First-principles data

According to r2SCAN meta-GGA, Ag2CdSiSe4 (space group I-42m, no. 121) (+1% uniaxial strain along [001]) has a minimum optical phonon frequency ω_min at the Γ point (imaginary modes negative) of 28.13 cm^-1.
According to HSE06+D3(BJ), TaReS3Se (space group P3m1, no. 156) has a minimum optical phonon frequency ω_min at the Γ point (imaginary modes negative) of 30.47 cm^-1.
At the DFT (PBEsol) level, SrMg2In2 (space group I4/mmm, no. 139) shows a minimum optical phonon frequency ω_min at the Γ point (imaginary modes negative) of 59.23 cm^-1.
At the r²SCAN+D3(BJ) level, ZrTeHI (space group R3m, no. 160) shows a minimum optical phonon frequency ω_min at the Γ point (imaginary modes negative) of 92.62 cm^-1.
According to DFT (PBEsol), LaGeN2F (space group Cmcm, no. 63) (-1.6% uniaxial strain along [100]) has a minimum optical phonon frequency ω_min at the Γ point (imaginary modes negative) of -34.36 cm^-1.
At the PET-OMat-S (machine-learned potential) level, Zr2PdSb3 (space group P-4m2, no. 115) (+3% biaxial strain in the (001) plane, other dimensions held) shows a minimum optical phonon frequency ω_min at the Γ point (imaginary modes negative) of 61.27 cm^-1.
At the PET-OMat-S (machine-learned potential) level, Sr2Se3 (space group I41md) (at 3 GPa) shows a minimum optical phonon frequency ω_min at the Γ point (imaginary modes negative) of 34.06 cm^-1.
At the PET-MAD-S 1.6 (machine-learned potential) level, Ga5AlSb5As (space group P3m1, no. 156) shows a minimum optical phonon frequency ω_min at the Γ point (imaginary modes negative) of 30.84 cm^-1, a direction-averaged lattice contribution to the thermal conductivity at 300 K of 24.49 W/mK, a lattice thermal conductivity κ_⊥ (normal to c) at 300 K of 28.20 W/mK, a lattice thermal conductivity κ_L along c at 300 K of 17.07 W/mK and a κ_l,avg (300 K, no isotope scattering) of 24.89 W/mK.
According to PET-OMat-S (machine-learned potential), CuAu2In4 (space group R-3m, no. 166) has a minimum optical phonon frequency ω_min at the Γ point (imaginary modes negative) of 43.66 cm^-1.
At the DFT (PBEsol) level, ordered K1.5Rb0.5GeAs2 (space group Cm, no. 8) shows a minimum optical phonon frequency ω_min at the Γ point (imaginary modes negative) of 56.31 cm^-1.
According to DFT (PBEsol), ordered Mg0.25Cd0.5Zn0.25S (space group R3m, no. 160) has a minimum optical phonon frequency ω_min at the Γ point (imaginary modes negative) of 35.42 cm^-1, a one-third of the trace of the high-frequency dielectric tensor of 5.657 and a long-wavelength refractive index n_∞ averaged over polarisation directions of 2.378.
At the r²SCAN+D4 level, SrThCl6 (space group R-3) (+1.5% shear strain between [11-20] and [0001]) shows a minimum optical phonon frequency ω_min at the Γ point (imaginary modes negative) of 49.52 cm^-1, a one-third of the trace of the high-frequency dielectric tensor of 2.819 and a long-wavelength refractive index n_∞ averaged over polarisation directions of 1.679.
According to rVV10, VMoNbS6 (space group Cm, no. 8) (+2% biaxial strain in the (001) plane) has a minimum optical phonon frequency ω_min at the Γ point (imaginary modes negative) of 110.8 cm^-1.
At the DFT (PBEsol) level, SrTbZn2Ga2 (space group P-3m1, no. 164) shows a minimum optical phonon frequency ω_min at the Γ point (imaginary modes negative) of 79.13 cm^-1.
At the DFT (PBEsol) level, RuZnGaAl (space group F-43m) shows a minimum optical phonon frequency ω_min at the Γ point (imaginary modes negative) of 104.5 cm^-1.
According to DFT (PBEsol), Ba2Ir2RhAuB4 (space group C222) has a minimum optical phonon frequency ω_min at the Γ point (imaginary modes negative) of 72.98 cm^-1.
According to DFT (PBEsol), Ba3AlO4F (space group I4/mcm, no. 140) has a minimum optical phonon frequency ω_min at the Γ point (imaginary modes negative) of 35.74 cm^-1, a one-third of the trace of the high-frequency dielectric tensor of 3.833, a long-wavelength refractive index n_∞ averaged over polarisation directions of 1.958 and a n_e − n_o of -0.014.
According to MACE-MPA-0+D3(BJ) (machine-learned potential), ordered Hg0.75Zn0.25Te (space group Amm2, no. 38) has a minimum optical phonon frequency ω_min at the Γ point (imaginary modes negative) of 15.42 cm^-1.
At the DFT (PBEsol) level, zinc metavanadate (space group Amm2, no. 38) (-1% biaxial strain in the (001) plane) shows a minimum optical phonon frequency ω_min at the Γ point (imaginary modes negative) of 47.52 cm^-1, a one-third of the trace of the high-frequency dielectric tensor of 4.138 and a long-wavelength refractive index n_∞ averaged over polarisation directions of 2.034.
According to r2SCAN meta-GGA, Ti2GaC (space group R3m, no. 160) has a minimum optical phonon frequency ω_min at the Γ point (imaginary modes negative) of 116.2 cm^-1.
At the DFT-LDA level, ScSeF (space group C2/m, no. 12) shows a minimum optical phonon frequency ω_min at the Γ point (imaginary modes negative) of 89.69 cm^-1.
According to PET-MAD-S 1.6 (machine-learned potential), ordered In0.5Al0.25Ga0.25Te (space group C2, no. 5) (remark: doubtful: it relaxed to a cell whose proportions differ from the given one's by over 8%) has a minimum optical phonon frequency ω_min at the Γ point (imaginary modes negative) of 17.17 cm^-1.
At the GAM level, ScCoH6 (space group R-3m, no. 166) shows a minimum optical phonon frequency ω_min at the Γ point (imaginary modes negative) of -95.58 cm^-1.
At the r2SCAN meta-GGA level, Zn6TiO8 (space group Fm-3m) shows a minimum optical phonon frequency ω_min at the Γ point (imaginary modes negative) of 65.24 cm^-1, a one-third of the trace of the high-frequency dielectric tensor of 4.707, a long-wavelength refractive index n_∞ averaged over polarisation directions of 2.170 and a n_e − n_o of 0.000.
According to r2SCAN meta-GGA, AlB2-type niobium diboride (space group P6/mmm, no. 191) (+1.6% biaxial strain in the (10-10) plane, other dimensions held) has a minimum optical phonon frequency ω_min at the Γ point (imaginary modes negative) of 387.6 cm^-1.
At the r2SCAN meta-GGA level, ordered NaBeAs0.25P0.75 (space group I4mm, no. 107) (at 6 GPa) shows a minimum optical phonon frequency ω_min at the Γ point (imaginary modes negative) of 150.3 cm^-1, a one-third of the trace of the high-frequency dielectric tensor of 6.813 and a long-wavelength refractive index n_∞ averaged over polarisation directions of 2.610.
At the DFT (PBEsol) level, Sr4Zr3PbO12 (space group Im-3m, no. 229) (on the lattice of Ba4Zr3PbO12) shows a minimum optical phonon frequency ω_min at the Γ point (imaginary modes negative) of -161.4 cm^-1, a one-third of the trace of the high-frequency dielectric tensor of 4.769, a long-wavelength refractive index n_∞ averaged over polarisation directions of 2.184 and a n_e − n_o of 0.000.
At the MACE-MPA-0 (machine-learned potential) level, WRh2Al (space group I4/mmm) shows a minimum optical phonon frequency ω_min at the Γ point (imaginary modes negative) of 60.05 cm^-1.
According to MACE-MPA-0+D3(BJ) (machine-learned potential), Sr2Sc2Si2PN5 (space group P1) has a minimum optical phonon frequency ω_min at the Γ point (imaginary modes negative) of 89.55 cm^-1.
At the DFT (PBEsol) level, VB3 (space group C2/m, no. 12) shows a minimum optical phonon frequency ω_min at the Γ point (imaginary modes negative) of 332.5 cm^-1, a λ_e-ph of 0.192 and an electronic mean free path at T = 300 K of 18.71 nm.
At the HSE06+D3 level, γ-gallium monoselenide (+0.8% uniaxial strain along [11-20]) shows a minimum optical phonon frequency ω_min at the Γ point (imaginary modes negative) of 58.39 cm^-1.
At the HSE06 hybrid DFT level, ScPtPdZn (space group I-4m2, no. 119) shows a minimum optical phonon frequency ω_min at the Γ point (imaginary modes negative) of 99.31 cm^-1.